Simulation summary

C doping on the O site in an amorphous HfO2 capacitor stack with Pt(111) electrodes on both sides, distance to the outermost electrode plane 1.2 Å, interface 1, neighbours: 2 Hf, 1 Pt, sheet density 9.9×10¹³ cm⁻² / DFT (PBEsol) (remark: one site in one model; the defect moves or rebonds away from this site; includes another atom's leaving its site) / Bader electron transfer from the defect to the electrode 1.28 / Q_Bader(C) 0.58 e